{"compound": "monoclinic LaBiO3(010) surface", "space_group": "P21/c", "system": "d_slab = 6.3 Å", "method": "DFT-HSE06", "electron affinity [eV]": 1.8}
{"compound": "full-Heusler MnCo2Si", "system": "point defect Au_Si, Au doping level: 12.5%", "method": "DFT-r2SCAN", "density of states within about 0.4 eV of the Fermi level [states/eV per atom]": 0.427, "spin polarisation near the Fermi level [%]": 17.40, "net spin moment of the cell [μB]": 41.22, "largest spin moment on one atom [μB]": 3.304}
{"compound": "rhombohedral HfSeHBr", "space_group": "R3m", "system": "2D slab, thickness of 2 layers", "method": "HISS+SOC", "remark": "doubtful", "electron affinity [eV]": 5.0}
{"compound": "CoPt2Cu", "system": "film, in (110) orientation,, thickness ≈ 8 Å, Ir substituted for the outermost Co", "method": "DFT (LDA)", "work function [eV]": 5.7}
{"compound": "tetragonal Mg3Si2", "space_group": "P4/mbm", "system": "point defect Al_Si, substituted fraction x = 1/16", "method": "optPBE-vdW", "density of states within about 0.4 eV of the Fermi level [states/eV per atom]": 0.279}
{"compound": "Ga4NPAs2", "space_group": "I-42m", "method": "DFT-r2SCAN", "volume [Å³ per atom]": 19}
{"compound": "monoclinic CaSc4Se5", "space_group": "C2/m", "system": "point defect Hf_Sc (site 1 of 2), substituted fraction x = 1/12", "method": "r²SCAN+SOC", "density of states within about 0.4 eV of the Fermi level [states/eV per atom]": 0.466}
{"compound": "LaYNi2Ge4", "space_group": "Amm2", "system": "(110) surface, 4.4 Å film", "method": "DFT-HSE06", "work function [eV]": 3.7}